Simulation summary

Compound	Symmetry	System	Theory	Calculated electronic gap between occupied and empty levels [eV]	net spin magnetisation per cell [Bohr magnetons]	Maximum site-projected spin moment [Bohr magnetons]
ilmenite-type VCuO3	R-3	Bi on the vanadium site (Bi(V)), site fraction 1/8	HSE06	0.237	2	0.598